Σ9 (114)[1-10] symmetric tilt grain boundary in CsCl-type RuAl; DFT (PBEsol) (remark: not checked against measurements); σGB (grain boundary energy): 1.648 J/m2
ring-C5 adsorbed on Ir(211), ring-C5: a ring of bare carbon atoms; rev-vdW-DF2 (remark: this method missed its lab check); reaction energy of formation from gaseous CH4 and gaseous H2: 8.99 eV
amorphous mixed oxide of indium, gallium and zinc in the atomic proportions 2:1:3, O atom (bonded to 1 In, 1 Ga and 2 Zn; 2.79 Å from the defect) at an O vacancy holding two H (charge 0; as two H on metals; the missing O was bonded to 1 In, 1 Ga and 2 Zn; nearest metals Ga at 1.9 Å, Zn at 2.1 Å, Zn at 2.1 Å, In at 2.4 Å and Zn at 3.3 Å); DFT (r2SCAN) (remark: such values missed their lab check; a learned potential made the glass); ¹⁷O C_Q: -4.20 MHz; asymmetry parameter η of the electric field gradient tensor: 0.76
monoclinic (P21/c) HfO2 with Sc on 3.12% of the cation sites and F on 1.56% of the anion sites, stress-free, one quasi-random Hf31ScO63F cell; DFT (PBEsol) (remark: not checked against measurements); relative energy (polar Pca2_1 phase = 0): -59.7 meV per formula unit